According to PET-MAD-S 1.6 (machine-learned potential), LaZn2GaAl (space group Imm2) has a volume of 19.4 Å³/atom.
According to r2SCAN+D3(BJ), a W_Cu center in delafossite YCuO2 (space group R-3m) (substitution level 1/13) has a substitution energy of 3.00 eV.